First-principles data

[optB88-vdW] WTi₂Si₂Ge₄ (C2), +2.4% uniaxial strain parallel to [010]: density of states within about 0.2 eV of the Fermi energy = 0.315 states/eV per atom
[DFT-PBE] L21 AlFe₂V (remark: doubtful): density of states within about 0.2 eV of the Fermi energy = 0.091 states/eV per atom
[DFT-PBE] Heusler SnNi₂Li, lattice parameters set to MnNi₂Sn values: density of states within about 0.2 eV of the Fermi energy = 0.656 states/eV per atom, mean Fermi speed = 5.121 10⁵ m/s, isotropic shear modulus μ (Hill approximation) = 26.42 GPa, VRH Young's modulus = 72.73 GPa, elastic tensor component C11 = 104.8 GPa, elastic tensor component C12 = 95.05 GPa
[WC] Ga2PSb (P4/mmm), on the lattice of In2PSb: density of states within about 0.2 eV of the Fermi energy = 0.670 states/eV per atom, mean Fermi speed = 7.129 10⁵ m/s
[PW91] Ni₃PdGeSi₃ (Pm), ε_biax = -2.25% in the (100) plane, all other strains zero: density of states within about 0.2 eV of the Fermi energy = 0.256 states/eV per atom
[DFT-PBEsol] PtCo₂Ir (I-4m2), biaxial ε_∥ = -1%, (100) plane: density of states within about 0.2 eV of the Fermi energy = 1.470 states/eV per atom, mean Fermi speed = 2.783 10⁵ m/s, spin polarization P close to the Fermi level = -5.31 %, max. atomic spin moment m_s = 1.375 μB, energy relative to the unstrained structure = 3.031 meV atom⁻¹, ⟨σ_∥⟩ (tension positive) = -3.920 GPa
[DFT-PBE] InAu₂ (P6₃/mmc): density of states within about 0.2 eV of the Fermi energy = 0.236 states/eV per atom
[DFT (r2SCAN)] GePbCSn (Pmm2): density of states within about 0.2 eV of the Fermi energy = 0.311 states/eV per atom, mean Fermi speed = 6.677 10⁵ m/s
[DFT (LDA)] NiCo₂Si₆ (P-3m1), biaxial ε_∥ = -1.2%, (11-20) plane: density of states within about 0.2 eV of the Fermi energy = 0.235 states/eV per atom
[DFT (r2SCAN)] Hf2VO6 (P-3m1): density of states within about 0.2 eV of the Fermi energy = 0.301 states/eV per atom, spin polarization P close to the Fermi level = 100 %, max. atomic spin moment m_s = 1.119 μB
[WC] tungsten (W): density of states within about 0.2 eV of the Fermi energy = 0.467 states/eV per atom, mean Fermi speed = 8.261 10⁵ m/s
[DFT-PBE] bcc rubidium: density of states within about 0.2 eV of the Fermi energy = 0.903 states/eV per atom, mean Fermi speed = 7.318 10⁵ m/s
[DFT (r2SCAN)] TlNdTe2 (R-3m), on the lattice of CsNdTe2: density of states within about 0.2 eV of the Fermi energy = 1.247 states/eV per atom, mean Fermi speed = 1.222 10⁵ m/s, spin polarization P close to the Fermi level = 91.31 %, max. atomic spin moment m_s = 2.992 μB
[DFT (LDA)] Al₂VTaSc₂As₂ (Pm), 6 GPa: density of states within about 0.2 eV of the Fermi energy = 0.334 states/eV per atom
[DFT-PBEsol] GaMnNi₂ (Fm-3m), -0.75% uniaxial strain parallel to [111]: density of states within about 0.2 eV of the Fermi energy = 0.671 states/eV per atom, mean Fermi speed = 4.245 10⁵ m/s, spin polarization P close to the Fermi level = -32.25 %, max. atomic spin moment m_s = 3.288 μB, energy relative to the unstrained structure = 0.652 meV atom⁻¹, stress along the uniaxial loading direction (positive for tension) = -2.366 GPa; vs observed: unstrained GaMnNi2 (L2_1, Fm-3m): ordered moment = 2.74 μB (for Mn, extrapolated to 0 K, polarised neutron scattering)
[DFT-PBEsol] CoFeTaSc (P4mm): density of states within about 0.2 eV of the Fermi energy = 0.668 states/eV per atom, mean Fermi speed = 2.753 10⁵ m/s, spin polarization P close to the Fermi level = 45.51 %, max. atomic spin moment m_s = 0.711 μB